First-principles data

Sc2TaNbGe2, (001) film, about 15 Å thick | HSE06 | calculated energy gap 0.00 eV
Ti4CoAl3 (010) surface (Cm), film 6.0 angstroms in thickness | HISS | calculated energy gap 0.00 eV
Ti3SiO (110) surface (Cmcm), film 6.0 angstroms in thickness | HSE06 | calculated energy gap 0.00 eV
Mg2Ru2P (100) surface (P4/mbm), film 9.0 angstroms in thickness | r2SCAN | calculated energy gap 0.00 eV
WNi3 (I4/mmm) | HSE06 | calculated energy gap 0.00 eV
Ga2Al3BSb6 (Cm) | B3LYP | calculated energy gap 1.01 eV
Ba5Ag (P4/mmm) | HSE06 | calculated energy gap 0.00 eV
Li2Cu2In8As3PS8 (Pm) | HSE06 | calculated energy gap 1.11 eV
Ga5Ge (010) surface (Cmmm), film 11.9 angstroms in thickness | HISS | calculated energy gap 0.00 eV
Pb3SeTe2 (010) surface (C2/c), film 20.2 angstroms in thickness | HISS | calculated energy gap 1.04 eV
AuSn5Sb4 (100) surface (I4/mmm), film 4.2 angstroms in thickness | HISS | calculated energy gap 0.00 eV
ScNiAl4 (110) surface (P21/m), film 11.4 angstroms in thickness | BEEF-vdW | calculated energy gap 0.00 eV
InBr3 (C2/m) | GW (G0W0 from PBEsol) | calculated energy gap 4.29 eV
WRh8 (I4/mmm), (100) surface, 8.1 Å film | HSE06 | calculated energy gap 0.00 eV
KLaHf2O6 (C2/m) | HSE06 | calculated energy gap 5.24 eV
AgBGeO4 (I-4) | HSE06 | calculated energy gap 3.69 eV